formula	symmetry	system	method	remark	result
gaseous SnMe(NMe2)2⁻	-	singlet, anion of: bis(dimethylamido)(methyl)tin	ωB97X-D3(BJ)	-	center-to-ligand Sn-C separation 2.217 Å; center-to-ligand Sn-N separation 2.142 Å; C-Sn-N bond angle (min.) 94 deg; largest C–Sn–N bond angle 95 deg; angle N-Sn-N 99 deg
trigonal YOF	-	As$_{i}$	DD-RSH-CAM	a lower state may be missing; the guest may have taken a host atom's site; an unsure finite-size correction; the host's gap may be too wide; this method missed its lab check	(+5/+3) defect level above the top of the valence band 2.77 eV; (+5/+3) defect level below the bottom of the conduction band 5.75 eV
C at the asymmetric 61.9° grain boundary (1 -5 5)/(-7 -1 1) (Σ17) in fluorite CoSi2	-	lowest arrangement found, 3.96 solute atoms per nm²	PBEsol + Landauer transport	the same calculation in r2SCAN missed its lab check on pure metals' clean boundaries; a lower structure may exist; may not be converged	ΔRA relative to the clean boundary -0.85 fΩ m²; AR 2.01 fΩ m²; average probability that an electron coming from the (1 $\bar{5}$ 5) grain is reflected 61.9 %; average probability that an electron coming from the ($\bar{7}$ $\bar{1}$ 1) grain is reflected 61.7 %; area-normalised Landauer conductance, G/A 0.3070 ×10¹⁵ S/m²
TaF$_{3}$ + OH dissociation channel of the isolated TaF$_{3}$(OH) molecule	-	-	CCSD(T)//ωB97X-D3(BJ)	not checked against measurements	bond dissociation energy at 0 K 4.64 eV
gaseous MoCpBr2	-	name: dibromo(cyclopentadienyl)molybdenum	ωB97X-D3(BJ)	-	zero-point energy 2.370 eV
bare RuAl(110) surface	-	F atom (in C4F3; bonded to C; F-C 1.31 Å; one of 2 alike) of reacted hexafluorobutadiene (split into 3 × F (on Al and Ru) and C4F3 (on Al and Ru)), areal coverage of 1.00 per square nanometer	RPBE ΔSCF on r2SCAN+rVV10 geometries	its lab check passed, but had no case like this; other products may be lower	F 1s core-level binding energy (CLBE, Fermi-level reference, aligned to one measured peak) 687.45 eV
zinc-blende-type GaN alloyed with Nd at a cation fraction of 8.33%	-	fully relaxed, single Ga$_{44}$Nd$_{4}$N$_{48}$ SQS	PBEsol	not checked against measurements; sensitive to the k-mesh or electronic state	energy relative to the wurtzite phase 19.1 meV per formula unit
gaseous Al(acac)(CH3)2	-	10 Pa in 100 Pa of N2, acac: acetylacetonate	unimolecular rate theory on r2SCAN-D4//PBE0-D3(BJ)	the same calculation in ωB97M-V missed its lab check on main-group rates	log10(total rate constant/s⁻¹) for single-step unimolecular thermal decomposition at 100 °C -17.1; log10(total rate constant/s⁻¹) for single-step unimolecular thermal decomposition at 200 °C -10.8; log10(total rate constant/s⁻¹) for single-step unimolecular thermal decomposition at 300 °C -6.7; log10(total rate constant/s⁻¹) for single-step unimolecular thermal decomposition at 400 °C -3.7; temperature at which the total single-step unimolecular decomposition rate constant reaches 0.01 s⁻¹ 475 °C
In-Zn-O in the amorphous phase (In:Zn at. ratio 5:1)	-	102 O atoms, quenched structure 1, no defects	r2SCAN	such values missed their lab check; a learned potential made the glass	average magnitude of the ¹⁷O quadrupole coupling constant C_Q over all O atoms 3.03 MHz; site-averaged magnitude of the ¹⁷O NMR quadrupolar coupling C_Q (26 sites with 3 metal atoms in the first coordination shell) 4.85 MHz; site-averaged magnitude of the ¹⁷O NMR quadrupolar coupling C_Q (71 sites with 4 metal atoms in the first coordination shell) 2.46 MHz; site-averaged magnitude of the ¹⁷O NMR quadrupolar coupling C_Q (5 sites with 5 metal atoms in the first coordination shell) 1.63 MHz
amorphous multicomponent oxide with In, Ga and Zn cations in a mole ratio of 3:1:1	-	Ga atom (bonded to 4 O; 3.07 Å from the defect) at interstitial H (charge -1; as H on metal; nearest metals Ga at 1.6 Å, Ga at 2.1 Å, Ga at 3.1 Å, In at 3.2 Å and In at 3.2 Å)	LAK on r2SCAN geometries	such values missed their lab check; a learned potential made the glass; usually not the lowest form at this charge	C_Q(⁷¹Ga) -26.0 MHz
an isolated pair of neutral Rh atoms	-	lowest electronic state found, relative to the separate atoms	scalar-relativistic r2SCAN	not checked against measurements	interaction potential at an internuclear distance of 1.4 Å 25.35 eV; interaction potential at an internuclear distance of 1.5 Å 14.17 eV; interaction potential at an internuclear distance of 1.6 Å 7.071 eV; interaction potential at an internuclear distance of 1.8 Å 0.316 eV; interaction potential at an internuclear distance of 2 Å -1.970 eV; interaction potential at an internuclear distance of 2.2 Å -2.475 eV
orthorhombic Rh$_{2}$Ge	Pnma	after r2SCAN structural relaxation, unit cell with b < a < c	r2SCAN with spin–orbit coupling	-	a-axis ρ₀λ figure of merit in the constant-mean-free-path approximation 16.3 ×10⁻¹⁶ Ω m²; resistivity–mean free path product for transport along b, constant-λ approximation 16.0 ×10⁻¹⁶ Ω m²; product of bulk resistivity and electron mean free path for current along c, with constant mean free path 13.8 ×10⁻¹⁶ Ω m²; resistivity-mean free path product ρλ in the constant-λ approximation (from the orientationally averaged conductivity) 15.3 ×10⁻¹⁶ Ω m²
CH$_{2}$C(C)CH$_{2}$* dissociation to CH$_{2}$C(C)CH* + H* at the (111) surface of molybdenum	-	-	harmonic transition-state theory on RPBE//rev-vdW-DF2	-	log10 k$_{fwd}$ (s⁻¹) at 200 °C 8.7; log10 k$_{fwd}$ (s⁻¹) at 300 °C 9.5; log10 k$_{fwd}$ (s⁻¹) at 400 °C 10.0; base-10 logarithm of the per-site reverse rate constant in s⁻¹ at 300 °C and unit coverages 5.6
hexagonal Zr$_{3}$Cu$_{4}$Ge$_{2}$	P$\bar{6}$2m	r²SCAN geometry	LAK + Boltzmann transport with a constant relaxation time	the same calculation in r2SCAN missed its lab check on Hall coefficients for a constant mean free path	ordinary Hall coefficient R$_{0}$ at 295 K in a weak field parallel to a (negative for electron-like carriers) -2.21 ×10⁻¹⁰ m³/C; low-field ordinary R$_{H}$ (295 K, H ∥ c) 1.58 ×10⁻¹⁰ m³/C; 295 K ordinary Hall coeff. (low field, avg. over directions, − for electrons, + for holes) -0.946 ×10⁻¹⁰ m³/C
gas-phase dissociative ionization e⁻ + Hf(NH2)(NMe2)2 → Hf(NH2)(NMe2)⁺ + NMe2 + 2 e⁻	-	-	PBE0-D3(BJ)//ωB97X-D3(BJ)	not checked against measurements	thermodynamic threshold energy at 0 K 9.67 eV
AlF3 adsorbed on Al/Co-terminated CoAl(110)	-	-	rev-vdW-DF2	this method missed its lab check	energy of adsorption (negative = exothermic) -1.86 eV; ΔE$_{f}$ (vs. Al(s), HF(g), H$_{2}$(g)) -5.58 eV
gas-phase ion-pair formation e⁻ + SiCl2(NEt2) → SiCl2⁻ + NEt2⁺ (rearranged) + e⁻	-	-	ωB97M-V//ωB97X-D3(BJ)	not checked against measurements	thermodynamic threshold energy at 0 K 6.11 eV
the reaction Ru(dmbd)(CO)3* + O* → Ru(CH3C(CH2)C(CH2)CH2)(CO)3* + OH* on Ru(10-15)	-	dmbd: 2,3-dimethylbutadiene	RPBE//rev-vdW-DF2	the barrier may be too low, as DFT didn't follow the whole path; a much lower path may exist	activation barrier with respect to the separately adsorbed reactants 2.63 eV
V_O point defect at the 180° DW on (100) in o-HfO$_{2}$ (Pca2_1)	-	with the tetragonal pattern reversed and the polar layers in register, charge +2, defect at (0.25, 0.75, 0.25) of the non-polar parent's cell, 3-fold O site, one defect per 51 Å² of wall, wall moving with oxygen crossing the cation plane	r2SCAN on r2SCAN+rVV10 geometries	not checked against measurements	activation energy for motion of an equal area of pristine domain wall 0.090 eV
pristine W(110)	-	dicarbonyl(cyclopentadienyl)(ethyl)ruthenium adsorbed, 1.13 nm² supercell	r2SCAN+rVV10	-	energy change on adsorption of the intact molecule (negative if bound) -4.51 eV
clean InP(110)	-	reaction Be (adatom) + In (top layer) → Be (top layer) + In (adatom) (an adatom's exchange into the top layer), 1.47 nm² cell	RPBE//r2SCAN+rVV10	not checked against measurements	activation barrier 0.30 eV; reverse reaction barrier 1.74 eV
amorphous InGaZnO4	-	Zn atom (bonded to 4 O; 3.13 Å from the defect) at an O vacancy (charge +2; the missing O was bonded to 2 In and 1 Zn; nearest metals Zn at 2.0 Å, In at 2.1 Å, In at 2.3 Å, Zn at 2.7 Å and Zn at 3.1 Å)	HSE06 on r2SCAN geometries	such values missed their lab check; a learned potential made the glass	C_Q (e²qQ/h) of ⁶⁷Zn -37.3 MHz
AlHI$_{2}$ adsorbed on the Al/Sc-terminated Al$_{3}$Sc(111) surface	-	-	detailed balance with unit sticking on optB88-vdW//rev-vdW-DF2	the same calculation in rev-vdW-DF2 missed its lab check on binding energies; some starts fell apart, so it may be short-lived	log₁₀ of the desorption rate coefficient in s⁻¹ at 200 °C -6.2; log₁₀ of the desorption rate coefficient in s⁻¹ at 300 °C -2.3; log₁₀ of the desorption rate coefficient in s⁻¹ at 400 °C 0.5
a-Al$_{2}$O$_{3}$ (7.2 OH/nm²)	-	reaction [C2H5O]* + MoCl5 → Cl* + [C2H5O]MoCl4 at a full inhibitor layer of ethanol (bound by EtOH + OH* → C2H5O* + H2O; 5.4 per nm²), 1.11 nm² surface unit cell, gas-phase pressure of 10 Pa	transition-state theory on optB88-vdW//r2SCAN+rVV10	not checked against measurements; from a constrained structure, not a true saddle; in the adsorbed product the ligand only bridges to the surface; one patch of a glass that a learned potential made; the slab has a lower form; with estimated vibrations	lg(k$_{rev}$/s⁻¹), T = 400 °C 3.4
gas-phase reaction Ir(dmamp)3 → Ir(dmamp)2 + dmamp	-	dmamp: 1-dimethylamino-2-methyl-2-propoxo	a collision-limit estimate on PBE0-D3(BJ)	not checked against measurements; the functionals disagree widely	upper bound on log10(k∞/s⁻¹) at 200 °C 3.1; upper bound on log10(k∞/s⁻¹) at 300 °C 6.6; upper bound on log10(k∞/s⁻¹) at 400 °C 8.9
amorphous multicomponent oxide with In, Ga and Zn cations in a mole ratio of 2:1:1	-	O atom (bonded to 3 In; 3.94 Å from the defect) at an O vacancy holding one H (charge -1; as H on metal; the missing O was bonded to 1 In, 1 Ga and 1 Zn; nearest metals In at 2.2 Å, In at 2.6 Å, Ga at 3.3 Å, Zn at 3.6 Å and Ga at 3.8 Å)	HSE06 on r2SCAN geometries	such values missed their lab check; a learned potential made the glass; it may ionize in a larger cell; metals trap two of the electrons, and in HSE06 such forms are almost never as stable as charge +1; includes a lasting rearrangement of the glass	¹⁷O quadrupolar coupling constant C_Q 2.93 MHz
β-Ga2O3	C2/m	Al migration by the vacancy mechanism, path: the lowest for long-range travel along one line, on Ga's site, paired with a vacancy of Ga, charge -3	PBEsol	depends on the cell's size; not checked against measurements	diffusion barrier 2.36 eV
CO$_{2}$* → CO* + O* on the Si-terminated TaSi$_{2}$(10$\bar{1}$2) surface	-	-	r2SCAN+rVV10//rev-vdW-DF2	the same calculation in rev-vdW-DF2 missed its lab check	TS energy vs. gas-phase reactant -0.16 eV
Nb⁺ production in the gas phase through e⁻ + NbH → Nb⁺ + H + 2e⁻	-	-	PBE0-D3(BJ)//ωB97X-D3(BJ)	not checked against measurements; an atom's spin-orbit lowering may be too small	thermodynamic threshold energy at 0 K 9.42 eV
the aqueous equilibrium [SiO2(OH)2]²⁻ + C3H6O3 ⇌ [SiO(C3H4O3)(OH)2]²⁻ + H2O	-	ligand, in any protonation state: L-lactate	LC-ωPBE-D3(BJ)/SMD//B3LYP-D4 with no outer waters	not checked against measurements, and ωB97M-V/SMD's mean absolute error on binding constants is 8.1 log units	common logarithm of the reaction equilibrium constant at 25 °C 14.6
4H-SiC	-	Cl$_{i}$	r2SCAN with HSE06 band edges	a lower state may be missing; a charge may not be stable	zero-phonon transition energy for hole capture by the q = -1 defect 2.99 eV; structural relaxation energy after a defect of charge -1 captures a hole 0.43 eV; average phonon energy for hole capture in charge state -1 81 meV; lower limit of the Huang-Rhys parameter for hole capture at q = -1 5.3; ΔE$_{b}$ (classical, nonradiative hole capture, q = -1) 3.83 eV; spectral width of the emission at T = 300 K (h⁺ capture, initial q = -1) 0.46 eV
antipolar orthorhombic (Pbca) HfO$_{2}$ doped with 6.25 cat.% Mn, charge-compensated by oxygen vacancies on 3.12% of the O sites	-	fully relaxed, single Hf$_{30}$Mn$_{2}$O$_{62}$ SQS	HSE06 on r2SCAN+rVV10 geometries	not checked against measurements	shift of the highest occupied level from its position in the polar Pca2_1 phase, using anion alignment -0.17 eV; ΔE$_{C}$ relative to the polar Pca21 phase (aligned at the anions) -0.03 eV